Simulation summary

Calculations on Re_Ti in tetragonal SrTiO₃ [#140] (charge +3, atom: Ti with 6 O at 1.92 to 2.00 Å, 5.5 Å from the defect) with HSE06 ΔSCF on r²SCAN geometries (remark: such values missed their lab check, which had only other elements) yield a core-level Ti 2p binding-energy shift (relative to the perfect crystal) of 0.10 eV.
Calculations on dissociation of adsorbed SiH₃N(CH₃)₂ into adsorbed N(CH₃)₂ and SiH₃ on the Si-terminated (112) surface of tetragonal WSi₂ carrying 18.5 W atoms per nm² (1.24 nm² cell) with rev-vdW-DF2 (remark: this method missed its lab check on clean surfaces' barriers; a pose with a barely broken bond is lower; an adsorbed state may be short-lived; it may split as it lands; the barrier may be too high, as the path starts above the reactants' lowest state; the layer is metastable; further bonds break past the saddle) yield an activation barrier from the adsorbed reactant of 0.94 eV.